Nb2O5 (P21/m)
functional: r²SCAN and r²SCAN+rVV10
static permittivity: 20.6
experiment: Nb2O5 (amorphous): static permittivity 40